DFT results

* K3CaV2O8 (space group C2/m): DFT (r2SCAN) m*h,b 3.0 mₑ, mh at 15° to [100] 5.3 mₑ, m* of holes at 15° from the normal to (001) 21 mₑ
* Br4HIr (space group C2/c): r2SCAN+rVV10 effective mass of holes at an angle of 11° to [10−1] 1.6 mₑ, effective mass of holes at an angle of 6° to [101] 9.9 mₑ, m*h,b 14 mₑ
* I6In2KSm (space group R3): r2SCAN+rVV10 mh* (ab plane) 0.86 mₑ, hole effective mass along the c axis 1.9 mₑ
* B2Li3NiO6 (space group P-1): r2SCAN+U effective mass of holes at an angle of 8° to [1−10] 13 mₑ, effective mass of holes at an angle of 8° to [11−1] 14 mₑ
* Cl3Cs2K (space group P-3m1): r2SCAN+rVV10 mh* (ab plane) 8.0 mₑ, hole effective mass along the c axis 5.2 mₑ
* Ag3PS3 (space group C2/c): DFT (r2SCAN) m*h,b 0.89 mₑ, hole eff. mass (a direction) 1.3 mₑ, hole effective mass perpendicular to the ab plane 2.4 mₑ
* C10H10O2S2 (space group P21): r2SCAN+rVV10 mh at 2° to [100] 1.4 mₑ, m*h,b 8.8 mₑ, m* of holes at 2° from the normal to (001) 16 mₑ
* BNi2O4 (space group Pnma): r2SCAN+U hole effective mass along the c axis 2.9 mₑ, hole eff. mass (a direction) 5.5 mₑ, m*h,b 10 mₑ
* TlOsBr6 (space group C2/c): r2SCAN+rVV10 hole eff. mass (a direction) 1.1 mₑ, m*h,b 1.3 mₑ, hole effective mass perpendicular to the ab plane 2.0 mₑ
* KLiO (space group Pnma): DFT (r2SCAN) m*h,b 6.4 mₑ, hole eff. mass (a direction) 13 mₑ, hole effective mass along the c axis 36 mₑ
* OSr (space group P63/mmc): DFT (r2SCAN) mh* (ab plane) 4.0 mₑ, hole effective mass along the c axis 0.46 mₑ
* La4O4Te3 (space group Amm2): DFT (r2SCAN) hole eff. mass (a direction) 0.11 mₑ, m*h,b 6.4 mₑ, hole effective mass along the c axis 39 mₑ
* AsCl5Sr4 (space group C2/m): r2SCAN+rVV10 m*h,b 0.46 mₑ, effective mass of holes at 14° to the c-axis 33 mₑ
* Br3ClSe (space group Pmn21): r2SCAN+rVV10 hole eff. mass (a direction) 0.56 mₑ, hole effective mass along the c axis 1.6 mₑ, m*h,b 6.8 mₑ
* CsPr(CO3)2 (space group P-1): DFT (r2SCAN) effective mass of holes at an angle of 13° to [011] 9.5 mₑ, hole effective mass at 24° from the a* axis 25 mₑ
* BaCaClP (space group R3m): r2SCAN+rVV10 mh* (ab plane) 3.0 mₑ, hole effective mass along the c axis 5.8 mₑ